| Crystal | Space group | Method | Result |
|---|---|---|---|
| Na4Au2SbP | Amm2 | r²SCAN | energy separation ΔE to the next valence band 0.10 eV |
| KZnPuSe3 | Cmcm | r2SCAN+rVV10 | spontaneous magnetization 0.35 T |
| C10H8ClMnN3O2 | P-1 | r2SCAN+rVV10 | magnetization M 0.00 μB per atom |
| CaLaPH2 | Cmcm | r²SCAN | electron density-of-states effective mass 0.67 m_e; NC (300 K) 1.4e+19 cm^-3; energy offset of the second conduction band from the first 0.20 eV; effective hole mass 0.32 m_e; hole DOS mass mdh 0.44 m_e; valence band effective density of states Nv at 300 K 7.4e+18 cm^-3 |
| Ni2CuZn4 | I4/mmm | r²SCAN | interband contribution to ε2 at 0.5 eV 70; interband contribution to ε2 at 0.75 eV 54; interband contribution to ε2 at 1 eV 30; interband contribution to ε2 at 1.25 eV 19; interband contribution to ε2 at 1.5 eV 12; interband contribution to ε2 at 2 eV 15 |
| C7H8Cl3N4ORe | P-1 | r2SCAN+rVV10 | first-neighbor distance r(C–H) 1.08 angstrom; first-neighbor distance r(C–N) 1.34 angstrom; first-neighbor distance r(Re–O) 1.67 angstrom; first-neighbor distance r(Re–Cl) 2.36 angstrom |
| BaLa2Mg3 | P4/mmm | r²SCAN | mean Bader basin volume V_Bader of Ba 35.3 Å3; mean Bader basin volume V_Bader of La 33.7 Å3; mean Bader basin volume V_Bader of Mg 35.0 Å3 |
| BaBi2US6 | R-3 | r2SCAN+rVV10 | absolute local spin moment on U including SOC 1.75 μ_B; total spin moment (SOC included) 1.87 μB per formula unit |